We ran RPBE on r2SCAN geometries on Ir migration by the vacancy mechanism in HfB2 [P6/mmm] (on Hf's site, paired with a vacancy of Hf) (remark: not checked against measurements; may not be converged with the cell's size) and found that its solute-vacancy binding energy (positive if they attract) is 0.55 eV. When Re_Ir at the 1/2⟨110⟩ edge dislocation in Ir [Fm-3m, #225] (dislocation with b = 1/2⟨110⟩ lying along ⟨112⟩ in the (111) slip plane, defect–image distance 9.4 Å along the line) is calculated with PBEsol, the distance from Re to its nearest atom (in the bulk) is 2.69 Å and the Löwdin charge of Re (in the bulk) is 0.18 e. When the H-decorated V_O near the interface between Al2SiO5 and GaN(0001) (Ga-face (0001) GaN/a-Al2SiO5 interface 1, 0.8 Å into the Al2SiO5) is calculated with HISS (remark: one site in one model; the passivant doesn't stay bonded at the defect; the same calculation in HSE06 missed its lab check), the transition level above valence band of GaN (+3/+1) is 2.28 eV. We ran ωB97M-V/C-PCM//B3LYP-D4 on the aqueous cleavage of the Si-H bond of SiH2(OH)-H by F⁻ (3 further explicit waters, etchant at 1 mol/L, associative path) (remark: this method missed its lab check) and found that its Gibbs energy barrier at 25 °C (largest rise from the reactants or any minimum reached first) is 76.5 kJ/mol and its log10 of the Eyring rate per bond in s⁻¹ (25 °C, 1 mol/L of etchant) is -0.6. We ran rev-vdW-DF2 on an ordered monolayer of the phosphonic acid C12H27O3P (R-PO(OH)2 → RPO3H* + ½ H2, R = dodecyl) on clean Nb(110) (3.72 × 10¹⁴ molecules/cm², 2 per cell) (remark: this kind of calculation missed its lab check; such changes were mostly too negative) and found that its change in work function on coating is -2.00 eV. When interstitial Br in Ti5Si3 [P63/mcm] (under 1 bar of Br2, if no compound forms) is calculated with r2SCAN+rVV10 on rescaled r2SCAN geometries (remark: not checked against measurements; beyond the dilute limit, so only a formal value), the log10 of the solubility in Br atoms per host atom (100 °C) is -0.1. We ran ωB97M-V/C-PCM//B3LYP-D4 on the aqueous cleavage of the Si-Si bond of SiH(NH2)2-SiH3 (a cluster model of silicon-rich nitride) by HF (3 further explicit waters, etchant at 1 mol/L, associative path) (remark: this method missed its lab check) and found that its Gibbs energy of the reactant complex relative to the separated reactants (25 °C) is 14.2 kJ/mol, its Gibbs energy of the first transition state relative to the separated reactants (Si-F forms, 25 °C) is 18.9 kJ/mol, its Gibbs energy of the first intermediate relative to the separated reactants (adduct, 25 °C) is -36.6 kJ/mol, its Gibbs energy of the second intermediate relative to the separated reactants (adduct, 25 °C) is 14.9 kJ/mol, its Gibbs energy of the third transition state relative to the separated reactants (Si-O forms, 25 °C) is 19.4 kJ/mol and its Gibbs energy of the third intermediate relative to the separated reactants (adduct, 25 °C) is -60.1 kJ/mol. We ran HSE06 on a near-interface Si vacancy in SiO2/Si0.75Ge0.25(110) with the Si0.75Ge0.25 strained to match Si (8.5 Å into Si0.75Ge0.25 from interface no. 2, site having 1 Ge and 3 Si atoms as bonding partners) (remark: one site in one model; one charge is only metastable; a nearby site is lower; a lower state of another sort isn't counted; this method missed its lab check) and found that its transition level above valence band of Si0.75Ge0.25 (+1/0) is -0.27 eV, its transition level below conduction band of Si0.75Ge0.25 (+1/0) is 1.16 eV, its transition level above valence band of amorphous SiO2 (+1/0) is 3.58 eV and its transition level below conduction band of amorphous SiO2 (+1/0) is 3.89 eV. When the gas-phase protolysis WH2Cp2 + CH3CH2OH → WH(CH3CH2O)Cp2 + H2 is calculated with ωB97X-D3(BJ), the W-O distance (new bond in the first product) is 2.03 Å, the W-O Mayer bond order (new bond in the first product) is 0.85, the Hirshfeld charge on the W in the first product is 0.33 e, the H-H distance (new bond in the second product) is 0.76 Å and the H-H Mayer bond order (new bond in the second product) is 1.00. We ran HSE06 on r2SCAN geometries on substitutional Cu on the Si site at the Si-core 90° Shockley partial in the basal plane of CSi [P63mc, #186] (4H polytype, Burgers vector 1/3⟨1-100⟩, line along ⟨11-20⟩, glide plane (0001), core structure: glide set, with the single-period reconstruction, one defect per 12.3 Å of line) (remark: not checked against measurements) and found that its transition level above the bulk valence band (-1/-2, in the bulk) is 1.87 eV and its transition level above the bulk valence band (-2/-3, in the bulk) is 2.77 eV. When V_O + S near the interface of a-SiO2 on a-InGaZnO4 (3.3 Å into the a-InGaZnO4 from interface 1) is calculated with TASK (remark: one site in one model; a metastable level in HSE06; the glass itself may hold the carrier; includes a wider rearrangement of the stack; an unsure charge correction; its depth differs with its charge; the same calculation in HSE06 missed its lab check), the transition level above valence band of amorphous InGaZnO4 (+3/+2) is 0.37 eV. We ran PBEsol ΔSCF on r2SCAN geometries on a substitutional scandium impurity at the aluminum site paired with a nitrogen monovacancy in wurtzite AlN (charge +3, atom: Al with 4 N at 1.82 to 2.14 Å and 3 Al at 2.61 to 2.62 Å, 2.7 Å from the defect) (remark: such values missed their lab check, which had only other elements) and found that its core-level Al 2p binding-energy shift (relative to the perfect crystal) is 1.68 eV. We ran HSE06 on the carbon–vacancy pair moving on the oxygen sublattice in rock-salt MgO (path: the lowest for long-range travel, charge -2) (remark: a rival form or path lies close; not checked against measurements) and found that its migration volume (positive if pressure raises the barrier) is 8.3 Å³, its slope of the migration barrier with tensile biaxial strain in the (001) plane (minimum over orientations) is -203 meV/%, its slope of the migration barrier with tensile biaxial strain in the (001) plane (maximum over orientations) is -76 meV/%, its slope of the migration barrier with tensile strain under uniaxial stress along [110] (minimum over orientations) is -219 meV/% and its slope of the migration barrier with tensile strain under uniaxial stress along [110] (maximum over orientations) is 25 meV/%. We ran r2SCAN on HSE06 geometries on Ru on Ti's site in rutile TiO2 [P42/mnm] (charge -1, spin 1/2, about D2h symmetry, nucleus: Ru with 6 O at 2.00 to 2.05 Å, part of the defect and with the most spin) and found that its net spin on the atom (in its Voronoi cell) is 0.804 electrons. When a substitutional silicon impurity at the hafnium site paired with a substitutional strontium impurity at the hafnium site in ordered Hf0.5Zr0.5O2 [Pc, #7] (polar orthorhombic phase, Hf and Zr in alternate (001) planes, charge -1, spin 1/2, about C1 symmetry, nucleus: Zr with 7 O at 2.05 to 2.27 Å, 2.27 Å from the atom with the most spin) is calculated with HSE06 (remark: this charge is never the stable one; the isotropic part lacks core polarization), the axial ⁹¹Zr hyperfine coupling b (A∥ = a + 2b) is 0.44 MHz. We ran PBEsol on the band of the bend of OH bonded to Hf (2 modes per cell) at the reacting site before the step Hf-O-H* + Ti(OMe)4 → Hf-O-Ti(OMe)3* + MeOH (earlier: HfCl4 binds at O-H and loses Cl as HCl, then H2O replaces the grafted group's Cl with OH, releasing HCl (three times)) on (101) surface of α-cristobalite SiO2 with 4.9 Q³ silanols/nm² (1.6 nm² surface cell) (remark: not checked against measurements; less sure, as it couples to atoms that were held; rough, from few k-points) and found that its infrared intensity (per cell, summed over both in-plane directions) is 600 km/mol. When the reaction Ni(iPr-dad)* → Ni* + iPr-dad* on Al-terminated NiAl(100) (iPr-dad: 1,4-diisopropyl-1,4-diazabutadiene) is calculated with rev-vdW-DF2 (remark: the saddle has no imaginary mode on a rigid slab; the barrier may be too low, as DFT didn't follow the whole path; an earlier saddle may be higher), the Ni-C distance in the transition state (breaking bond) is 2.92 Å, the net Bader charge on the adsorbate in the transition state is -4.54 e and the zero-point correction to the forward barrier is -0.08 eV. We ran binary-encounter-Bethe (BEB) theory on G0W0 levels//ωB97X-D3(BJ) on gaseous In(Me-amd) (name: (N,N'-dimethylacetamidinato)indium) (remark: this method missed its lab check) and found that its peak total electron-impact ionization cross section is 21.0 Å². We ran LAK on r2SCAN geometries on an In atom (bonded to 6 O at 2.08 to 2.36 Å) (the higher in coupling of 2 such) in a-InGaO (In:Ga = 2:1) (defect-free, melt-quenched sample 4) (remark: such values missed their lab check, which had only other elements; a learned potential made the glass; the sign means little, as η is near 1) and found that its quadrupole coupling C_Q of ¹¹⁵In is 131 MHz. We ran HISS + one-dimensional multiphonon theory with HSE06 coupling on the hydrogen interstitial in cubic CaF2 (spin magnetic moments of 1 and 0 μB in charge states 0 and -1, respectively) (remark: one charge is never the lowest (negative U); such values missed their lab check badly, and real capture can be far faster) and found that its direct multiphonon capture cross-section at 300 K (electron capture at charge 0) is 1.7e-18 cm². We ran r2SCAN on the iodine interstitial in Al2Pt [Fm-3m, #225] (most stable configuration, I on the site of a displaced Pt atom, 8 Al and 1 Pt neighboring I, host Pt left off lattice positions, I from HI with H2 evolution) (remark: not checked against measurements; the lowest interstitial has a host atom off its site, which may take a high barrier to reach; in the undisturbed crystal it would dissolve less, bind to vacancies much more strongly and perhaps move faster) and found that its solution energy (without zero-point energy) is 2.36 eV and its solution energy (with zero-point energy) is 2.37 eV. We ran LAK with a full core hole on r2SCAN geometries on an O atom (neighbours Ga at 1.87 Å (which has 4 O), Ga at 1.91 Å (4 O), Zn at 2.00 Å (4 O), Zn at 2.38 Å (5 O)) in amorphous Ga-Zn oxide (Ga:Zn = 1:2) (defect-free, quenched sample 2, 1 eV broadening, energy scale calibrated to ZnO's measured peak) (remark: such values missed their lab check; a learned potential made the glass) and found that its onset of the O K-edge absorption (where the cross-section reaches 0.25 Mb) is 532.70 eV, its centroid of the O K-edge absorption (over 528 to 548 eV) is 538.59 eV, its peak energy of the O K-edge absorption (1st of 2 peaks) is 534.8 eV and its peak energy of the O K-edge absorption (2nd of 2 peaks) is 536.8 eV. We ran r2SCAN-D4/SMD//B3LYP-D4 on the aqueous cleavage of the Si-P bond of SiH2(OH)-PH2 (a cluster model of phosphorus-doped silicon) by water (helped by NH3) (3 additional explicit water molecules, 1 M etchant, associative mechanism) (remark: this method missed its lab check) and found that its Gibbs energy of the reactant complex relative to the separated reactants (25 °C) is 5.9 kJ/mol, its Gibbs energy of the first transition state relative to the separated reactants (Si-O forms and H transfer, 25 °C) is 43.3 kJ/mol, its Gibbs energy of the first intermediate relative to the separated reactants (adduct, 25 °C) is 30.7 kJ/mol, its Gibbs energy of the second transition state relative to the separated reactants (Si-P breaks, 25 °C) is 38.6 kJ/mol, its Gibbs energy of the second intermediate relative to the separated reactants (with the bond broken and a new group on the center, 25 °C) is 3.9 kJ/mol and its Gibbs energy of the third transition state relative to the separated reactants (H transfer, 25 °C) is 3.1 kJ/mol. When (0001) cleavage with Pb replacing Ru atoms at the fracture plane in Ru [P63/mmc, #194] (1 Pb per 4 primitive in-plane unit cells (planar density 3.95 × 10¹⁴ cm⁻²), electrically neutral cell, fracture plane between layers initially 2.13 Å apart) is calculated with r2SCAN (remark: not checked against measurements; r2SCAN probably overstates the clean faces' magnetism), the change in the rigid work of separation per Pb atom (from the pure crystal's) is -2.58 eV, the peak traction (in rigid separation) is 29.4 GPa and the relative change in the peak traction (from the pure crystal's) is -25.8 %. When the metal atom (of those within 4 Å) whose 1s level changes most at an O vacancy (charge +2) in amorphous mixed oxide of indium, gallium and zinc in the atomic proportions 3:2:1 is calculated with LAK ΔSCF on r2SCAN geometries (remark: not checked against measurements; a learned potential made the glass; without the cell's charged background, about 0.2 eV higher per unit of positive charge; some sites aren't minima in HSE06; some sites include a lasting rearrangement of the glass), the core-level In 3d binding-energy shift (relative to its element's mean in the defect-free film, mean over 18 sites where that is In) is 0.44 eV, the core-level In 3d binding-energy shift (relative to its element's mean in the defect-free film, lowest of 18 sites where that is In) is 0.16 eV and the core-level In 3d binding-energy shift (relative to its element's mean in the defect-free film, highest of 18 sites where that is In) is 0.79 eV. We ran ωB97M-V//ωB97X-D3(BJ) on SiCl2(CH3)2 + Al(CH3)3 → SiCl(CH3)3 + Al(CH3)2Cl (gas-phase ligand exchange) (remark: not checked against measurements) and found that its reaction enthalpy at 298 K is -74.0 kJ/mol, its Gibbs energy of reaction at 100 °C and 1 bar is -73.9 kJ/mol, its Gibbs energy of reaction at 200 °C and 1 bar is -74.1 kJ/mol, its Gibbs energy of reaction at 300 °C and 1 bar is -74.4 kJ/mol and its Gibbs energy of reaction at 400 °C and 1 bar is -74.7 kJ/mol. We ran RPBE on Co on the Ni site at the (111) twin boundary in MnP-type NiSi (solute concentration per unit boundary area: 0.88 nm⁻²) (remark: not checked against measurements; the solute's site lies off the boundary plane) and found that its segregation energy from the same sort of site in bulk NiSi (negative if bound) (most stable site) is 0.04 eV. We ran PBE0-D3(BJ) on r2SCAN+rVV10 geometries on the reaction In-O + HCl → In-Cl + H-O of one molecule with one In-O bond in In2O3 in non-crystalline form (for one 2.33 Å bond chosen for a low-energy transition state, attacked In bonded to 6 O, leaving O bonded to 4 In at 105°, 120° and 134° to that bond) (remark: a learned potential made the glass; the molecule falls apart with no barrier) and found that its calculated gap of the cell at Γ (in the product) is 2.90 eV. When gaseous Ni(CO)4 (name: tetracarbonylnickel) is calculated with CCSD(T)//ωB97X-D3(BJ) (remark: the ion is at best metastable), the adiabatic electron affinity is -0.13 eV. We ran r2SCAN-D4//ωB97X-D3(BJ) on the gas-phase formation of Sn(SiCl3)Cl and SiCl4 from SnCl2 and Si2Cl6 by silylation (remark: not checked against measurements) and found that its activation enthalpy at 298 K (from separated reactants, singlet path) is 124.1 kJ/mol. We ran LAK on r2SCAN geometries on an O atom (bonded to 4 Zn; 3.37 Å from the defect) at an O vacancy holding one H (charge -1; as H on metal; the missing O was bonded to 2 In and 2 Zn; nearest metals Zn at 2.1 Å, In at 2.2 Å, In at 2.3 Å, Zn at 2.8 Å and Zn at 3.0 Å) in a-InZnO (In:Zn = 1:3) (remark: such values missed their lab check; a learned potential made the glass; it may ionize in a larger cell; metals trap two of the electrons, and in HSE06 such forms are almost never as stable as charge +1; the sign means little, as η is near 1) and found that its quadrupole coupling C_Q of ¹⁷O is 1.10 MHz. When a substitutional yttrium impurity at the bismuth site in tellurobismuthite (Bi2Te3) is calculated with DD-RSH-CAM, the distance from the Y atom to its nearest neighbour, Te (charge 0) is 3.08 Å and the displacement of the Y atom from the lattice site (charge 0) is 0.17 Å.